{"compound": "clean (0001) facet of Ru", "system": "reaction C4H11O3Si* + H2O → Si(nBu)(OH)3 + OH* at a full inhibitor layer of butyltrihydroxysilane (bound by Si(nBu)(OH)3 → SiC4H11O3* + ½ H2; 5.1 per nm²), 1.57 nm² cell, gas at 10 Pa", "method": "transition-state theory on rev-vdW-DF2//r2SCAN+rVV10", "remark": "r2SCAN+rVV10 missed its lab check on layers' densities and losses; a lower path may exist; an upper limit", "log₁₀ of the net reaction rate per surface site (s⁻¹) at 150 °C, side reactions ignored": -6.4, "log₁₀ of the net reaction rate per surface site (s⁻¹) at 250 °C, side reactions ignored": -5.0, "log₁₀ of the net reaction rate per surface site (s⁻¹) at 350 °C, side reactions ignored": -4.1, "log₁₀ of the net reaction rate per surface site (s⁻¹) at 450 °C, side reactions ignored": -3.4}